Computed values

compound & space group & case & functional & result \\
\hline
tetragonal Al$_{3}$AuY$_{4}$ & P4/mmm & - & r2SCAN meta-GGA & DOS within ~0.4 eV of E$_{F}$ 0.523 states/eV per atom \\
tetragonal LaPd$_{2}$Sc & P4/mmm & neutral Pd antisite on the Sc site (Pd$_{Sc}$), cell size N$_{atoms}$ = 32 & HSE06 hybrid DFT & DOS within ~0.4 eV of E$_{F}$ 0.607 states/eV per atom \\
orthorhombic N$_{7}$Nb$_{4}$Ta$_{3}$ & Amm2 & O incorporated on the N sublattice (O$_{N}$) (site 1 of 7), 14.3% O substitution & r²SCAN+SOC & DOS within ~0.4 eV of E$_{F}$ 0.192 states/eV per atom \\
tetragonal Al$_{4}$GaRhSc & P4/mmm & neutral Rh monovacancy (V$_{Rh}$), cell size N$_{atoms}$ = 28 & DFT (PBEsol) & DOS within ~0.4 eV of E$_{F}$ 0.334 states/eV per atom \\
MgLa2YO & P4/mmm & - & DFT-LDA & DOS within ~0.4 eV of E$_{F}$ 0.801 states/eV per atom \\
monoclinic AuMnSe$_{4}$ & P2/m & Cd incorporated on the Mn sublattice (Cd$_{Mn}$), 12.5% Cd substitution & DFT (PBEsol) & DOS within ~0.4 eV of E$_{F}$ 0.395 states/eV per atom; spin polarization near the Fermi level -41.90 %; cell spin magnetic moment 14.8 μB; largest on-site spin moment 2.364 μB \\
NbMo2Pt & P42/mmc & neutral Mo-on-Pt antisite, 32-atom cell & DFT (PBEsol) & DOS within ~0.4 eV of E$_{F}$ 1.019 states/eV per atom \\
Ta5CN4 & P-6m2 & - & optB88-vdW & DOS within ~0.4 eV of E$_{F}$ 0.319 states/eV per atom \\
trigonal ordered Ta$_{0.75}$Nb$_{0.25}$W$_{2}$ & P3m1 & - & mBEEF & DOS within ~0.4 eV of E$_{F}$ 0.481 states/eV per atom \\
HfTiMoSi6 & P2 & Sc substituting for Ti, 1 in 4 & HISS & DOS within ~0.4 eV of E$_{F}$ 0.210 states/eV per atom \\
rhombohedral C$_{2}$N$_{2}$TaZr$_{3}$ & R$\bar{3}$m & neutral Ta monovacancy (V$_{Ta}$), cell size N$_{atoms}$ = 32 & DFT (PBEsol) & DOS within ~0.4 eV of E$_{F}$ 0.259 states/eV per atom \\
Sc3ZnGa2 & P4/mmm & - & MS-B86bl & DOS within ~0.4 eV of E$_{F}$ 0.558 states/eV per atom \\
cubic AsCr$_{3}$ & Pm$\bar{3}$n & neutral C interstitial defect (C$_{i}$), cell size N$_{atoms}$ = 32 & r2SCAN meta-GGA & DOS within ~0.4 eV of E$_{F}$ 0.861 states/eV per atom \\
hexagonal Ca$_{5}$Ir$_{3}$O$_{12}$ & P$\bar{6}$2m & - & r2SCAN meta-GGA & DOS within ~0.4 eV of E$_{F}$ 0.501 states/eV per atom \\
TiPt6Sn & P4/mmm & neutral Ti-on-Sn antisite, 32-atom cell & r²SCAN+D3(BJ)+SOC & DOS within ~0.4 eV of E$_{F}$ 0.435 states/eV per atom \\
orthorhombic Sb$_{3}$Sn & Pmm2 & neutral H interstitial defect (H$_{i}$), cell size N$_{atoms}$ = 32 & SCAN+rVV10 & DOS within ~0.4 eV of E$_{F}$ 0.407 states/eV per atom \\
MgPt5P & P4/mmm & - & rVV10 & DOS within ~0.4 eV of E$_{F}$ 0.415 states/eV per atom \\
Hf4AlC2Te & P-6m2 & neutral Hf-on-Al antisite, 32-atom cell & DFT (PBEsol) & DOS within ~0.4 eV of E$_{F}$ 0.390 states/eV per atom \\
Ti2NbB4 & Immm & neutral B vacancy (3-fold site), 35-atom cell & HSE06 hybrid DFT & DOS within ~0.4 eV of E$_{F}$ 0.243 states/eV per atom \\
cubic CrGa$_{2}$Ir & Fm$\bar{3}$m & Rh incorporated on the Ir sublattice (Rh$_{Ir}$), on 1 of 8 sublattice sites & r2SCAN meta-GGA & DOS within ~0.4 eV of E$_{F}$ 0.364 states/eV per atom; spin polarization near the Fermi level 56.20 %; cell spin magnetic moment 26.64 μB; largest on-site spin moment 3.383 μB \\
rhombohedral NOZr$_{6}$ & R32 & C incorporated on the O sublattice (C$_{O}$), on 1 of 4 sublattice sites & vdW-DF3-opt2 & DOS within ~0.4 eV of E$_{F}$ 0.789 states/eV per atom \\
tetragonal CaLaSe$_{2}$ & I4$_{1}$/amd & neutral La antisite on the Ca site (La$_{Ca}$), cell size N$_{atoms}$ = 32 & DFT-LDA & DOS within ~0.4 eV of E$_{F}$ 0.351 states/eV per atom \\
monoclinic Ag$_{2}$Ba$_{4}$N & P2$_{1}$/m & - & optB88-vdW & DOS within ~0.4 eV of E$_{F}$ 0.651 states/eV per atom \\
triclinic BC$_{14}$Mo$_{10}$Zr$_{10}$ & P1 & - & HISS & DOS within ~0.4 eV of E$_{F}$ 0.360 states/eV per atom \\